Simulation summary

low-density amorphous structure of InGaZnO4 at 4.75 grams per cubic centimetre, In atom (neighbours O at 2.09, 2.09, 2.14, 2.19 and 2.27 Å; nearest metal Zn at 2.90 Å; 4.08 Å from the defect) at an O vacancy holding one H (charge 0; as H on metal; the missing O was bonded to 2 In and 1 Ga; nearest metals Ga at 1.7 Å, In at 1.9 Å, Ga at 3.3 Å, In at 3.4 Å and Zn at 3.7 Å) by LAK on r2SCAN geometries (remark: a learned potential made the glass; this form is never the stable one in HSE06) -> local s spin magnetization inside the PAW sphere 0.008 electrons, p spin population ρp inside the atom's PAW sphere 0.006 electrons, d spin density integrated over the atom's PAW sphere 0.002 electrons